Calculated properties

Task: estimate the GGA-PBEsol result for a neutral Cd vacancy (site 2 of 2) in MgCd2ZnO4 in Pm (32-atom cell).
Answer: M_tot per cell 1.955 Bohr magnetons and largest atomic spin magnetic moment 0.234 Bohr magnetons

Task: estimate the revPBE+D3(BJ) result for the neutral N vacancy (V(N)) (site 4 of 8) in monoclinic GeSi₂N₄ in Pm, no. 6 (28-atom host supercell) (remark: doubtful).
Answer: M_tot per cell 0.500 Bohr magnetons and largest atomic spin magnetic moment 0.242 Bohr magnetons

Q: What does r²SCAN+rVV10 give for As substituting for S in HfSnSSe3 in P3m1 (1 in 4) (remark: doubtful: the moment doesn't fit the electron count, so bands are partly filled on this k-mesh)?
A: The M_tot per cell is 0.889 Bohr magnetons and the largest atomic spin magnetic moment is 0.166 Bohr magnetons.

Task: estimate the PBE+D3(BJ) result for a Zn dopant on a Ga site (Zn(Ga)) (site 2 of 2) in hexagonal GaSe in P-6m2, no. 187 (biaxial ε_∥ = +1% on (0001), doping level 1/16) (remark: doubtful).
Answer: M_tot per cell 0.083 Bohr magnetons and largest atomic spin magnetic moment 0.005 Bohr magnetons

Q: What does GGA-PBE give for a Cd dopant on an Al site (Cd(Al)) (6-fold site) in monoclinic InGaAl₂O₆ in Cm, no. 8 (1 out of 6)?
A: The M_tot per cell is 1 Bohr magnetons and the largest atomic spin magnetic moment is 0.140 Bohr magnetons.

Q: What does GGA-PBEsol give for the neutral Zn vacancy (V(Zn)) in tetragonal Mg₃Zn₂O₅ in I4/mmm, no. 139 (50-atom host supercell) (remark: doubtful: the moment doesn't fit the electron count, so bands are partly filled on this k-mesh)?
A: The M_tot per cell is 0.667 Bohr magnetons and the largest atomic spin magnetic moment is 0.085 Bohr magnetons.

Q: What does GGA-PBE give for a neutral Ge vacancy in SnGeO4 in Pmn21 (24-atom cell)?
A: The M_tot per cell is 3.998 Bohr magnetons and the largest atomic spin magnetic moment is 0.442 Bohr magnetons.

Q: What does GGA-PBEsol give for the neutral Si vacancy (V(Si)) (site 2 of 2) in tetragonal HfSi₅N₈ in I-4, no. 82 (28-atom host supercell) (remark: doubtful: the cell, or its vacuum, may be too small for this result)?
A: The M_tot per cell is 2 Bohr magnetons and the largest atomic spin magnetic moment is 0.398 Bohr magnetons.